{"compound": "orthorhombic ScLa3", "space_group": "Imm2", "system": "hafnium replacing scandium, 20% Hf", "method": "r2SCAN", "lattice constant a [Å]": 3.682, "lattice constant b [Å]": 11.75, "lattice constant c [Å]": 6.277, "mean distance from the doped site to its 12 nearest neighbours [Å]": 3.539, "change in volume per atom [%]": -1.281}
{"compound": "rhombohedral AgCo (11-20)", "space_group": "R-3m", "system": "4.0 Å film", "method": "PBEsol", "density of states within about 0.2 eV of the Fermi level [states/eV per atom]": 1.070, "spin polarisation near the Fermi level [%]": -69.80, "largest spin moment on one atom [μB]": 1.918}
{"compound": "hexagonal Y4As2S3", "space_group": "P-6m2", "system": "hafnium replacing yttrium (10-fold site), 1 in 12", "method": "PBE", "remark": "doubtful: it includes the strain energy of another functional's geometry", "substitution energy [eV]": 1.56}
{"compound": "trigonal Nb2TaZrN4 (11-20)", "space_group": "P3m1", "system": "7.5 Å film", "method": "r2SCAN+D3(BJ)-ATM", "density of states within about 0.2 eV of the Fermi level [states/eV per atom]": 0.549}